Q: What does r2SCAN meta-GGA give for hexagonal Hf₄GeC₃ in P6₃/mmc?
A: The unscreened Drude plasma energy is 4.54 eV, the smallest eigenvalue of the unscreened plasma frequency tensor is 4.10 eV, the lowest plasmon energy is 20.25 eV, the solar-weighted absorptance of an optically thick sample is 47 %, the daylight transmission at 10 nm thickness is 28 % and the energy width ΔE of the hyperbolic window is 0.00 eV.

Q: What does r2SCAN meta-GGA give for hexagonal ErPdIn in P6̄2m?
A: The optical absorption per unit volume of a small spherical particle in water between 400 and 700 nm is 18 μm²/μm³ and the optical absorption per unit volume of a small spherical particle in water between 700 and 1350 nm is 6.4 μm²/μm³.